According to r2SCAN, monoclinic AgPtSr2 (space group #11) has an elastic stiffness C44 of 27.9 GPa, an elastic stiffness C55 of 19.4 GPa, an elastic stiffness C66 of 27.0 GPa, an elastic stiffness C15 of 1.1 GPa, an elastic stiffness C25 of -0.4 GPa and an elastic stiffness C35 of 1.4 GPa.
At the r2SCAN level, monoclinic Pt2Ni2Mo (space group #12) shows an elastic stiffness C44 of 151 GPa, an elastic stiffness C55 of 94.8 GPa, an elastic stiffness C66 of 136 GPa, an elastic stiffness C15 of 52.6 GPa, an elastic stiffness C25 of -5.7 GPa and an elastic stiffness C35 of -18.9 GPa.
According to r2SCAN, lithium gallosilicate bromide sodalite (Ga3Li4Si3O12Br) has an elastic stiffness C11 of 88.0 GPa, an elastic stiffness C12 of 44.7 GPa and an elastic stiffness C44 of 40.2 GPa.
At the r2SCAN level, tetragonal AgRh4Ca2Sb3 (space group #115) shows an elastic stiffness C11 of 132 GPa, an elastic stiffness C12 of 83.2 GPa, an elastic stiffness C13 of 106 GPa, an elastic stiffness C33 of 164 GPa, an elastic stiffness C44 of 32.0 GPa and an elastic stiffness C66 of 38.4 GPa.
According to r2SCAN, SrPd2Al (space group Pmmn) has an elastic stiffness C44 of 17.8 GPa, an elastic stiffness C55 of 14.8 GPa and an elastic stiffness C66 of 36.3 GPa.
According to r2SCAN, orthorhombic Ni2Y7Te2 (space group #44) has an elastic stiffness C11 of 110 GPa, an elastic stiffness C12 of 41.3 GPa, an elastic stiffness C13 of 40.5 GPa, an elastic stiffness C22 of 111 GPa, an elastic stiffness C23 of 42.2 GPa and an elastic stiffness C33 of 89.7 GPa.
At the r2SCAN level, monoclinic VTa2TiC4 (space group #10) shows an elastic stiffness C46 of 18.9 GPa.
At the r2SCAN level, Ruddlesden-Popper ZrBa2O4 shows an elastic stiffness C11 of 228 GPa, an elastic stiffness C12 of 58.1 GPa, an elastic stiffness C13 of 69.9 GPa, an elastic stiffness C33 of 198 GPa, an elastic stiffness C44 of 45.4 GPa and an elastic stiffness C66 of 63.0 GPa.
At the r2SCAN+rVV10 level, monoclinic VSbSe4 (space group #12) shows an elastic stiffness C46 of -3.8 GPa.
At the r2SCAN level, hexagonal ZnLiGe (space group #187) shows an elastic stiffness C11 of 136 GPa, an elastic stiffness C12 of 55.8 GPa, an elastic stiffness C13 of 12.2 GPa, an elastic stiffness C33 of 112 GPa and an elastic stiffness C44 of 29.8 GPa.
According to r2SCAN, orthorhombic Zn3AgSc2 (space group #69) has an elastic stiffness C44 of 62.9 GPa, an elastic stiffness C55 of 37.9 GPa and an elastic stiffness C66 of 37.8 GPa.
According to r2SCAN+rVV10, orthorhombic TaCuK2S4 (space group #70) has an elastic stiffness C44 of 6.3 GPa, an elastic stiffness C55 of 7.5 GPa and an elastic stiffness C66 of 12.6 GPa.
According to r2SCAN+rVV10, monoclinic SnGe2As3 (space group #12) has an elastic stiffness C11 of 43.5 GPa, an elastic stiffness C12 of 32.1 GPa, an elastic stiffness C13 of 15.3 GPa, an elastic stiffness C22 of 121 GPa, an elastic stiffness C23 of 11.6 GPa and an elastic stiffness C33 of 98.0 GPa.
According to r2SCAN+rVV10, triclinic C6H8Cu2Mo3N6O10 (space group #2) has an elastic stiffness C11 of 45.1 GPa, an elastic stiffness C12 of 17.3 GPa, an elastic stiffness C13 of 28.6 GPa, an elastic stiffness C22 of 45.7 GPa, an elastic stiffness C23 of 25.9 GPa and an elastic stiffness C33 of 60.1 GPa.
According to r2SCAN, La4Ni2N (space group C2/m) has an elastic stiffness C46 of 2.2 GPa.
At the r2SCAN level, trigonal PtLaSbO6 (space group #149) shows an elastic stiffness C11 of 254 GPa, an elastic stiffness C12 of 142 GPa, an elastic stiffness C13 of 108 GPa, an elastic stiffness C33 of 171 GPa, an elastic stiffness C44 of 60.1 GPa and an elastic stiffness C15 of 17.9 GPa.
According to r2SCAN, tetragonal PtRh (space group #123) has an elastic stiffness C11 of 429 GPa, an elastic stiffness C12 of 185 GPa, an elastic stiffness C13 of 222 GPa, an elastic stiffness C33 of 393 GPa, an elastic stiffness C44 of 141 GPa and an elastic stiffness C66 of 97.7 GPa.
At the r2SCAN level, Co2Ge3Se3 (space group R-3) shows an elastic stiffness C11 of 208 GPa, an elastic stiffness C12 of 49.5 GPa, an elastic stiffness C13 of 59.7 GPa, an elastic stiffness C33 of 204 GPa, an elastic stiffness C44 of 85.9 GPa and an elastic stiffness C14 of 10.5 GPa.
At the r2SCAN+rVV10 level, monoclinic Y6GeTe5 (space group #12) shows an elastic stiffness C46 of 20.6 GPa.
According to r2SCAN+U, monoclinic CoCaTeO6 (space group #9) has an elastic stiffness C44 of 49.6 GPa, an elastic stiffness C55 of 48.6 GPa, an elastic stiffness C66 of 80.2 GPa, an elastic stiffness C15 of -14.6 GPa, an elastic stiffness C25 of 14.2 GPa and an elastic stiffness C35 of 0.7 GPa.
At the r2SCAN level, monoclinic InPd4Ta (space group #12) shows an elastic stiffness C44 of 77.9 GPa, an elastic stiffness C55 of 55.0 GPa, an elastic stiffness C66 of 58.1 GPa, an elastic stiffness C15 of -13.6 GPa, an elastic stiffness C25 of -20.0 GPa and an elastic stiffness C35 of 22.9 GPa.
At the r2SCAN+rVV10 level, orthorhombic HfMnSe3 (space group #40) (remark: elastically unstable) shows an elastic stiffness C44 of -5.7 GPa, an elastic stiffness C55 of 26.6 GPa and an elastic stiffness C66 of 13.5 GPa.
At the r2SCAN level, monoclinic RhNi2Sc8 (space group #12) shows an elastic stiffness C46 of 6.9 GPa.
According to r2SCAN, triclinic Nb3Se5 (space group #1) has an elastic stiffness C45 of -1.0 GPa, an elastic stiffness C46 of -0.5 GPa and an elastic stiffness C56 of 5.4 GPa.
At the r2SCAN level, monoclinic Y6Ge2PS3 (space group #12) shows an elastic stiffness C44 of 76.4 GPa, an elastic stiffness C55 of 48.8 GPa, an elastic stiffness C66 of 48.0 GPa, an elastic stiffness C15 of 14.6 GPa, an elastic stiffness C25 of -6.2 GPa and an elastic stiffness C35 of -5.0 GPa.
According to r2SCAN, cubic Be13Pr (space group #226) has an elastic stiffness C11 of 279 GPa, an elastic stiffness C12 of 25.7 GPa and an elastic stiffness C44 of 125 GPa.
At the r2SCAN level, Ca4TiSn3Si4O20 (space group P-1) shows an elastic stiffness C24 of -14.9 GPa, an elastic stiffness C25 of -23.6 GPa, an elastic stiffness C26 of 9.1 GPa, an elastic stiffness C34 of -39.3 GPa, an elastic stiffness C35 of 18.8 GPa and an elastic stiffness C36 of -17.0 GPa.
At the r2SCAN level, Mn2Pd8In (space group C2/m) shows an elastic stiffness C11 of 243 GPa, an elastic stiffness C12 of 133 GPa, an elastic stiffness C13 of 98.8 GPa, an elastic stiffness C22 of 203 GPa, an elastic stiffness C23 of 134 GPa and an elastic stiffness C33 of 244 GPa.
According to r2SCAN, CuWO3F2 (space group P21/m) has an elastic stiffness C44 of 86.0 GPa, an elastic stiffness C55 of 44.4 GPa, an elastic stiffness C66 of 39.3 GPa, an elastic stiffness C15 of -14.1 GPa, an elastic stiffness C25 of -3.9 GPa and an elastic stiffness C35 of -40.3 GPa.
According to r2SCAN+rVV10, monoclinic Bi2Sr (space group #11) has an elastic stiffness C11 of 58.7 GPa, an elastic stiffness C12 of 28.9 GPa, an elastic stiffness C13 of 14.3 GPa, an elastic stiffness C22 of 60.2 GPa, an elastic stiffness C23 of 22.3 GPa and an elastic stiffness C33 of 49.2 GPa.
According to r2SCAN+U, brownmillerite AlMnCa2O5 has an elastic stiffness C44 of 72.8 GPa, an elastic stiffness C55 of 66.5 GPa and an elastic stiffness C66 of 78.4 GPa.
According to r2SCAN+rVV10, rhombohedral SnCa3Sr3S8 (space group #166) has an elastic stiffness C11 of 92.4 GPa, an elastic stiffness C12 of 28.2 GPa, an elastic stiffness C13 of 33.8 GPa, an elastic stiffness C33 of 92.6 GPa, an elastic stiffness C44 of 39.5 GPa and an elastic stiffness C14 of -9.1 GPa.